Calculated properties

Ti2Zr2N3 (C2/m)
functional: HISS
computed bandgap: 0.0 eV

GaAlNAs (P3m1), at 9 GPa
functional: DFT-r2SCAN
phonon-induced electrical resistivity parallel to the basal plane at 300 K: 37.67 μΩ·cm
c-axis ρ_e-ph at 300 K: 49.60 μΩ·cm
electron-phonon coupling strength λ: 0.265
electron mean free path at 300 K: 18.12 nm

ordered CdS0.25Se0.25Te0.5 (I-42m)
functional: PET-MAD-S 1.6 (machine-learned potential)
lowest zone-centre optic mode frequency (negative when imaginary): 40.53 cm-1
direction-averaged lattice contribution to the thermal conductivity at 300 K: 4.155 W/(m K)
lattice contribution to the thermal conductivity normal to the c axis at 300 K: 4.328 W/(m K)
lattice contribution to the c-axis thermal conductivity at 300 K: 3.809 W/(m K)
average lattice thermal conductivity of the isotopically pure crystal at 300 K: 4.204 W/(m K)

SrGdAu2Ga2 (P-3m1)
functional: DFT-PBEsol
mass density: 9.604 g/cm^3
⟨d_NN⟩: 2.839 Å
unit cell dimension a: 4.572 Å
unit-cell edge length c: 7.433 Å
avg. NN distance at the Gd site (12 neighbors): 3.063 Å

RuPd2PtGe2 (P-4m2)
functional: DFT-PBEsol
N(E) within ~0.4 eV of E_F: 0.757 states/eV per atom
maximum zone-centre phonon frequency ω_max of the modelled cell: 294.6 cm-1

ScCo2B2 (Fddd)
functional: DFT-r2SCAN
computed bandgap: 0.0 eV

Rb2LiIrI6 (P-3m1), at 2 GPa
functional: DFT-HSE06
unit cell dimension a: 7.722 Å
unit-cell edge length c: 6.677 Å
mass density: 5.450 g/cm^3
⟨d_NN⟩: 2.911 Å
distance from rubidium to the closest atom in its first coordination shell: 3.793 Å
maximum distance from Rb to its first-shell neighbors: 3.861 Å

TaMoCN (Pmn21)
functional: DFT-PBEsol
Debye temperature from elastic wave velocities: 609.7 K

ordered In0.5Ga0.5F3 (R-3)
functional: DFT-PBEsol
compression modulus: 26 GPa

ordered Sn0.5Ge2.5Nb2 (R3m)
functional: DFT-PBEsol
atomic volume: 19 Å³ per atom

TiAuIn (F-43m)
functional: DFT-PBEsol
average electron effective mass: 0.54 m_e

Zr2Ru (P-3m1)
functional: DFT-r2SCAN
lowest zone-centre optic mode frequency (negative when imaginary): 98.58 cm-1

AuPd4In (P3m1), on the lattice of AuAg4In
functional: DFT-r2SCAN
phonon-induced electrical resistivity parallel to the basal plane at 300 K: 29.98 μΩ·cm
c-axis ρ_e-ph at 300 K: 45.50 μΩ·cm
electron-phonon coupling strength λ: 0.476
electron mean free path at 300 K: 4.677 nm

Ta5Si (Cmmm)
functional: DFT-PBEsol
atomic volume: 17 Å³ per atom

BaMg2N2 (P-3m1), at 3 GPa
functional: DFT-PBEsol
atomic volume: 15 Å³ per atom

YScZnAg (F-43m)
functional: PET-OMat-S (machine-learned potential)
compression modulus: 68 GPa